compound  symmetry  system  method  result
Mg2NbN3  C2/c  ion: Cu, by: interstitial, directions: 1  HSE06 (on a learned potential's structures, which DFT didn't relax again where its forces were small, with any size correction from that potential's own relaxations, and in HSE06's lattice)  HSE06 migration barrier of interstitial Cu along the lowest-energy path 0.776 eV
Y4IrIn  F-43m  -  DFT-PBEsol  incompressibility 71 GPa
CaAgAsO4  Pnma  -  DFT-HSE06  theoretical electronic band gap 3.43 eV
Ag16In7B8AsS32  I-4  -  DFT-HSE06  theoretical electronic band gap 1.73 eV